crystal  space group  system  theory  hole effective mass m_h* harmonically averaged over directions [m0]
Ba1 F2 N2 Sr1 Zn2  #99  1 + 1 superlattice  GGA-PBE  0.774